Simulation summary

Within PET-OMat-S (machine-learned potential), HfCuNi3Zn (R3m) (remark: without LO-TO splitting) is found to have a maximum zone-center phonon frequency (no LO-TO splitting) of 380 cm⁻¹. VPbO2 (R-3m) (+1% uniaxial strain along [11-20]) was studied in PBEsol+SOC, where its electronic density of states near the Fermi level (within about 0.2 eV) equals 0.877 states/eV per atom, its maximum atom-resolved spin moment equals 1.662 Bohr magnetons and its maximum absolute site-resolved orbital moment m_orb equals 0.046 Bohr magnetons. CaInBr3 (Cmcm) was studied in HSE06, where its theoretical min. direct gap equals 4.125 eV. Within r2SCAN, pyrite-type tin dioxide (Pa-3) (+2.25% shear strain between [110] and [001]) is found to have an energy relative to the unstrained structure of 2.135 meV atom⁻¹ and a shear stress τ of 2.746 GPa. Ti3Ni (Pm-3n) was studied in HISS, where its electronic density of states near the Fermi level (within about 0.2 eV) equals 0.774 states/eV per atom. LiAl2TaO6 (Pnnm) was studied in LDA (remark: doubtful: it includes the strain energy of another functional's geometry), where its formation energy from the elements equals -3.15 eV atom⁻¹. Within r2SCAN+SOC, YTiInAl (P4mm) (remark: not the ground state) is found to have an electronic density of states near the Fermi level (within about 0.2 eV) of 0.469 states/eV per atom, a maximum atom-resolved spin moment of 1.034 Bohr magnetons and a maximum absolute site-resolved orbital moment m_orb of 0.028 Bohr magnetons. TiSn2Se6 (C2/m) (-2% biaxial strain in the (001) plane) was studied in r2SCAN+rVV10, where its lowest ω_opt(Γ) (< 0 if imaginary) equals -102.6 cm⁻¹.